Computed values

cubic K2PtBr6 (Fm-3m) (start: r²SCAN) was studied in GW (G₀W₀@r2SCAN), where its theoretical band gap equals 3.05 eV.
In the lab, SrHfO3 (cubic perovskite, Pm-3m) shows a band gap of 6.1 eV. cubic SrHfO₃ (strontium hafnium oxide) (Im3̄, no. 204) was studied in r²SCAN, where its theoretical band gap equals 4.54 eV.
Within HSE, Cs2S2 (Immm) is found to have a theoretical band gap of 2.70 eV.
Within HSE, La2PtO4 (I4/mmm) is found to have a theoretical band gap of 0.77 eV.
rhombohedral Zr₂Mg₃N₄ (R3̄m, no. 166) was studied in r²SCAN, where its theoretical band gap equals 0.00 eV.
rhombohedral Pb₃CaCl₈ (R3̄m, no. 166) was studied in HSE06+D3, where its theoretical band gap equals 3.71 eV.
Within r²SCAN, tetragonal Bi₂NiY (P4/nmm, no. 129) is found to have a theoretical band gap of 0.00 eV.
Cs2HfF6 (P-3m1) was studied in DD-r2SCANH with spin-orbit coupling, where its theoretical band gap equals 12.79 eV.
monoclinic CsGeICl₂ (Cm, no. 8) was studied in HSE, where its theoretical band gap equals 2.38 eV.
tetragonal BeClF (I4̄, no. 82) was studied in HSE, where its theoretical band gap equals 7.76 eV.
In experiments on Al2Se3 (Cc), the band gap is 3.1 eV (α, monoclinic). Within HSE, monoclinic Al₂Se₃ (dialuminum triselenide) (Cc, no. 9) is found to have a theoretical band gap of 2.90 eV.
Within GGA-PBE, orthorhombic Pr₂O₂Se (praseodymium oxyselenide) (Amm2, no. 38) (remark: 4f levels left out) is found to have a theoretical band gap of 2.35 eV.